DFT results

crystal	space group	system	functional	remark	result
amorphous Ga-Zn-O with Ga:Zn = 5:1	-	O atom (bonded to 3 Ga at 1.84 to 1.90 Å), undefected host, quenched structure no. 2	LAK on r2SCAN geometries	such values missed their lab check; a learned potential made the glass	¹⁷O quadrupolar coupling constant C_Q 4.21 MHz
Mo(CO)5 adsorbed on Mo/Si-terminated tetragonal MoSi2(110)	-	-	rev-vdW-DF2	a pose with a barely broken bond is lower; some starts fell apart, so it may be short-lived	net atoms-in-molecules (AIM) charge of the adsorbate -2.04 e; work function change upon adsorption at one adsorbate per 1.61 nm² 0.70 eV; highest adsorbate normal-mode frequency (harmonic approximation) 2004 1/cm
organosilicate glass (SiCOH) with two methyl groups to three Si (modelled as Si27C18O45H54)	-	one Ar atom, at one cell's bottleneck, centred 1.8 Å from the nearest atom of the undisturbed glass, closest contact Ar to H 2.74 Å	r2SCAN+rVV10	the glass is a bond-switching model	diffusion jump length λ 4.0 Å; max. net displacement of a matrix atom in the diffusion jump 1.2 Å; ETS − E(shallower site) for that single hop at coarser settings 0.13 eV; ΔE‡ for that one hop from the deeper to the shallower site (coarser settings) 0.26 eV
nitrided SiO2 film on the Si(001) substrate	-	Si atom (bonded to 1 H at 1.46 Å and 3 O at 1.63 Å; 5.8 Å into the amorphous SiO2 from the interface) in a stack	HSE06 hybrid DFT	one small model of the interface	IAO atomic charge of silicon in the electronic ground state 1.58 e
gaseous Co(CO)3⁺	-	triplet, cation of: tricarbonylcobalt	ωB97X-D3(BJ)	-	minimum center–ligand bond length r(Co–C) 1.980 Å; maximum Co–C distance (central atom to ligand) 1.985 Å; smallest ∠(C–Co–C) 102 deg; maximum C–Co–C valence angle 155 deg
β-Si3N4(0001) with a mixed termination of 6.0 NH2 nm⁻² and 6.0 NH nm⁻²	-	etch step (*N)2(*NH)ZrF + HF(g) → (*N)2ZrF2···*NH2 (HF adding across the Zr-N back bond (to *NH); Zr in place of the reacting Si atom; the site also has a dative bond to *NH), A_cell = 1.50 nm²	r2SCAN+rVV10	-	d(Zr–F) of the new bond in the product 2.01 Å; d(N–H) of the new bond in the product 1.03 Å
aqueous conversion of [Ni(H3SiO4)2(H2O)4] (octahedral, triplet, ligand bound by 1 O and 1 OH, protonated at O ×5 and coordinated O) to [Ni(H3SiO4)2(H2O)3] (octahedral, triplet, ligand bound by 2 O and 1 OH, protonated at O ×5 and coordinated O)	-	balanced by liquid water; ligand, in any protonation state: silicate	r2SCAN-D4/SMD//B3LYP-D4 with no outer waters	not checked against measurements	standard Gibbs free energy change at 25 °C 13.6 kJ/mol
a-In–Ga–Zn–O with cation ratio In:Ga:Zn = 1:2:1	-	O atom (bonded to 1 In, 2 Ga and 1 Zn; 3.02 Å from the defect) at interstitial H (charge -1; as a hydroxyl; nearest metals Zn at 2.4 Å, Ga at 2.5 Å, Zn at 2.6 Å, Ga at 2.7 Å and Zn at 2.7 Å)	HSE06 on r2SCAN geometries	such values missed their lab check; a learned potential made the glass; it may ionize in a larger cell; metals trap two of the electrons, and in HSE06 such forms are almost never as stable as charge +1	¹⁷O quadrupolar coupling constant C_Q -0.50 MHz
reaction Al(C2H5)3* → Al(C2H5)2* + C2H5* on Al-terminated θ-CuAl2(001) precovered with 2.2 dmap per nm²	-	1.83 nm² cell, dmap: 1-dimethylamino-2-propoxide	harmonic transition-state theory on optB88-vdW//rev-vdW-DF2	the same calculation in rev-vdW-DF2 missed its lab check on clean surfaces' barriers; the surface itself rearranges; it may split as it lands; the layer rearranges into a higher form than its reference, and a lower one may exist; may be too fast, as any rise to the separated fragments isn't counted	decadic logarithm of the forward rate coefficient in s⁻¹ at 200 °C 2.1; decadic logarithm of the forward rate coefficient in s⁻¹ at 300 °C 3.8; decadic logarithm of the forward rate coefficient in s⁻¹ at 400 °C 4.9
silicon	Fd-3m, no. 227	ordered substitutional alloy with As occupying 1/32 of the Si sites, neutral Si31As supercell, space group I-43m, (111)[11-2] shear, all other stress components relaxed	RPBE	not checked against measurements; earlier instabilities weren't tested	ideal shear strength (ISS) taken as the first peak in true stress 7.50 GPa; engineering shear strain at peak shear stress 28 %; change in ideal shear strength relative to the pure host -3.9 %
gaseous TiPhCl3	-	name: trichloro(phenyl)titanium	ωB97X-D3(BJ)	-	q_Hirshfeld(Ti) 0.43 e; Hirshfeld charge on the phenyl ligand -0.01 e; Hirshfeld charge on each Cl atom -0.13 e
hydrogen-passivated silicon (001) 2×1 surface with one buried Ge atom just under the reaction site	-	reaction Si3H8(g) + H* → SiH3* + Si2H6(g) (exchange with a surface group; the molecule's Si atom gives one of its own H atoms to the leaving group, and takes the surface's) at a surface Si atom, in-plane supercell area 2.36 nm²	ωB97M-V//r2SCAN+rVV10 with a CCSD(T) cluster correction	not checked against measurements	ΔE_ads before reaction (negative if bound) -0.60 eV; overall reaction energy, from separated reactants to separated products -0.27 eV; energy of the adsorbed products relative to the separated reactants, before desorption -0.68 eV; energy of desorption of the gaseous product 0.41 eV
niobium	Im-3m, no. 229	suspended (100)-oriented film, 2.99 nm in thickness,, 18-layer slab at 300 K, current in the [011] direction	PBEsol on rescaled r2SCAN geometries	not checked against measurements	ballistic electrical conductance per unit transverse length 51.6 G₀/nm; ballistic electrical conductance divided by cross-section area 1.35 ×10¹⁵ S/m²; area-normalized ballistic conductance relative to bulk 0.707; conductivity relative to bulk at the same constant relaxation time 0.601
a-In–Ga–Zn–O with cation ratio In:Ga:Zn = 3:1:2	-	O atom (bonded to 2 In and 1 Zn; 3.11 Å from the defect) at interstitial H (charge +1; as a hydroxyl; nearest metals Zn at 2.4 Å, In at 2.5 Å, In at 2.7 Å, Ga at 3.0 Å and In at 3.0 Å)	r2SCAN meta-GGA	such values missed their lab check; a learned potential made the glass	¹⁷O quadrupolar coupling constant C_Q 4.66 MHz; asymmetry parameter of the nuclear quadrupole interaction 0.88
reaction SiHCH3* → CH3* + SiH* on Si/Ti-terminated C54-TiSi2(131) (axes a < b < c)	-	-	harmonic transition-state theory on optB88-vdW//rev-vdW-DF2	the same calculation in rev-vdW-DF2 missed its lab check on barriers	decadic logarithm of the forward rate coefficient in s⁻¹ at 200 °C 5.1; decadic logarithm of the forward rate coefficient in s⁻¹ at 300 °C 6.4; decadic logarithm of the forward rate coefficient in s⁻¹ at 400 °C 7.4; 300 °C reverse rate constant per site at unit coverages, log10(k/s⁻¹) 8.5
Cu	Fm-3m	vanadium (V, which isn't a vacancy) on Cu's site next to a vacancy of Cu, in the lowest form on its migration path	DFT (PBEsol)	-	on-site magnetic moment of the solute 1.5 Bohr magnetons; defect-induced change in total magnetic moment 2.2 Bohr magnetons
[Ba(C2H4NO2)(H2O)8]+ in aqueous media	-	tricapped trigonal prismatic, singlet, ligand bound by 1 carboxyl O; ligand, in any protonation state: glycinate	ωB97M-V/SMD//B3LYP-D4 with 12 explicit outer waters	-	total intrinsic atomic orbital (IAO) charge on the outer waters 0.28 e
clean TiN(100)	-	reaction Ru(dmbd)(CO)3 → Ru(dmbd)(CO)2* + CO* (Ru(dmbd)(CO)3 = tricarbonyl(2,3-dimethylbutadiene)ruthenium), 1.16 nm² slab cell, gas phase at 10 Pa	transition-state theory on r2SCAN+rVV10	this method missed its lab check on sticking probabilities; with estimated vibrations	log10 of the first-order pre-exponential factor for reaction of the adsorbed species in s⁻¹ at 250 °C 13.8; base-10 logarithm of the unimolecular rate constant from the adsorbed state in s⁻¹ at 250 °C 6.1
gas-phase reaction Ti(vinyl)4 → Ti(vinyl)3 + vinyl	-	-	ωB97M-V//PBE0-D3(BJ)	not checked against measurements	bond dissociation enthalpy (BDE) at 298 K 243.1 kJ/mol; Gibbs free energy of reaction at 298 K and 1 bar 199 kJ/mol; Gibbs free energy of reaction at 500 K and 1 bar 166 kJ/mol; Gibbs free energy of reaction at 700 K and 1 bar 131 kJ/mol
polar orthorhombic (Pca21) Hf0.5Zr0.5O2 with Mg on 3.12% of the cation sites and compensating vacancies on 1.56% of the O sites	-	(001) film at -2% biaxial strain, one quasi-random Zr16Hf15MgO63 cell	r2SCAN+rVV10	-	cell volume per cation 32.60 Å³; ⟨δ_polar⟩ of the anions from fluorite sites 0.287 Å; mean in-plane stress (tensile positive) -9.8 GPa
[CeCl(H2O)7]³⁺(aq) ⇌ [CeCl(OH)(H2O)6]²⁺(aq) + H⁺(aq)	-	-	r2SCAN-D4/SMD//B3LYP-D4 with 12 explicit outer waters	the same calculation in ωB97M-V/SMD missed its lab check; the method's mean absolute error on like measurements is 2.6 log units	dissociation constant (pKa, 25 °C) -0.3
electron-induced cleavage of a free Nb(NH2)3 molecule into neutral Nb(NH2)2, the NH2⁺ fragment ion and 2 outgoing electrons	-	-	ωB97M-V//ωB97X-D3(BJ)	not checked against measurements	minimum energy thermochemically required for the reaction at 0 K 15.02 eV
the reaction BN* → B* + N* on Si-terminated NbSi2(10-12)	-	-	rev-vdW-DF2	the surface itself rearranges	r(B···N) of the scissile bond in the transition structure 2.10 Å; ν‡ (magnitude of the imaginary frequency, fixed slab) 271 1/cm; net charge on the adsorbate at the saddle point (Bader partitioning) -2.73 e; ZPE correction to Ea,fwd -0.06 eV
InGaZnO4 (amorphous, low density, 4.75 g/cm³)	-	Ga atom (neighbours O at 1.83, 1.84 and 1.85 Å; H at 1.59 Å; nearest metal Zn at 2.96 Å; 1.59 Å from the defect) at an O vacancy holding one H (charge -1; as H on metal; the missing O was bonded to 1 In, 2 Ga and 1 Zn; nearest metals Ga at 1.9 Å, Ga at 2.2 Å, In at 2.3 Å, Ga at 2.9 Å and Zn at 3.0 Å)	LAK on r2SCAN geometries	such values missed their lab check; a learned potential made the glass; metals trap two of the electrons, and in HSE06 such forms are almost never as stable as charge +1	⁷¹Ga quadrupolar coupling constant C_Q 7.9 MHz; asymmetry parameter of the nuclear quadrupole interaction 0.23
bcc Mo(110) / D513 Ni2Al3(11-20) junction	-	bottom-to-top order, 9:2 surface-cell match, maximum strain 1.9%, 12° twist between close-packed rows of successive crystals	r2SCAN meta-GGA	this method missed its lab check; an idealized interface	adhesion work of Ni2Al3 atop Mo 3.69 J m⁻²
[Al(HO2)(OH)(H2O)4]+ in aqueous media	-	octahedral, singlet, ligand bound by 1 O, protonated at O; ligand, in any protonation state: peroxide	ωB97M-V/SMD//B3LYP-D4 with 12 explicit outer waters	-	total intrinsic atomic orbital (IAO) charge on the outer waters 0.36 e
Mo deposition on an Mo(110) substrate by thermal ALD with sequential exposures to Mo(CH2CHCHCH2)3 and then N2O	-	doses: 10 Pa for 2 s then 100 Pa for 10 s, with 5 s purges	a mean-field microkinetic model on RPBE//rev-vdW-DF2 (worse than guessing on published processes)	this model missed its lab check; depends on steps whose barriers are unknown; the precursor already loosens a ligand as it lands; the model has no sink for the precursor's carbon, so any that stays limits growth; saturation is unsure, as dense layers rebuild the surface	bottom of the ALD process temperature window, scan of 50–400 °C 350 °C
Al atom inserted into amorphous Al2SiO5	-	averaged over cells with only the lowest-energy site of each counted	DD-PBE0 on r2SCAN geometries	not checked against measurements; a learned potential made the glass	(1+/0) thermodynamic transition level above the valence band edge 6.37 eV
hydrogenated a-Si containing 10 atomic percent hydrogen (represented by H12Si108)	-	reaction Si-H + H2O → Si-OH + H2 of one molecule with one Si-H bond, at one 1.49 Å bond picked as typical, with the attacked Si bonded to H at 1.49, H at 1.49, Si at 2.34 and Si at 2.36 Å, and the leaving H to 1 Si	transition-state theory on r2SCAN+rVV10	not checked against measurements; a learned potential made the glass; no tunnelling or back reaction	log₁₀ A (pre-exponential factor A in s⁻¹, with zero-point correction, 25 °C) 15.1; log₁₀ of the elementary-step rate constant in s⁻¹ once the molecule has reached the bond, at 400 °C 6.5; log₁₀ A (pre-exponential factor A in s⁻¹, with zero-point correction, 400 °C) 13.8; log₁₀ of the elementary-step rate constant in s⁻¹ once the molecule has reached the bond, at 900 °C 9.2; log₁₀ A (pre-exponential factor A in s⁻¹, with zero-point correction, 900 °C) 13.4
isolated Fe atom on defective free-standing ML 1H-WSe2 (one V_Se, upper Se sublayer)	-	-	HSE06+rVV10 on r2SCAN+rVV10 geometries	the same calculation in r2SCAN+rVV10 missed its lab check	E_ads at the most favorable site, referenced to the isolated atom, positive for binding 3.28 eV; transition-state energy for penetration relative to the free atom 0.14 eV; energy at the most stable site relative to an adatom on the pristine sheet -2.93 eV; relative energy of the pass-through transition state (zero: adatom on pristine sheet) 0.49 eV
amorphous In-Ga-Zn oxide (In:Ga:Zn = 1:3:2)	-	Ga atom (bonded to 5 O; 3.83 Å from the defect) at interstitial H (charge -1; as H on metal; nearest metals Zn at 1.9 Å, In at 1.9 Å, Ga at 2.6 Å, In at 2.8 Å and Zn at 2.8 Å)	HSE06 on r2SCAN geometries	such values missed their lab check; a learned potential made the glass; usually not the lowest form at this charge; includes a lasting rearrangement of the glass; the sign means little, as η is near 1	⁷¹Ga quadrupolar coupling constant C_Q 20.8 MHz
intermediate in the aqueous oxidation of the Si-Ge bond of SiH-Ge at a corner of a ten-atom cage cut from silicon and capped with H, as on a (111) face, with Si elsewhere (a cluster model of SiGe) by H2O2	-	3 further explicit waters, etchant at 1 mol/L, multistep oxidation; at this point: adduct	ωB97M-V/SMD//B3LYP-D4	-	Si-Ge Wiberg bond order (bond to the leaving group) 0.69; q_IAO(central Si) 0.38 e; IAO charge on the leaving Ge -0.12 e; Si-O Wiberg bond order (new bond) 0.35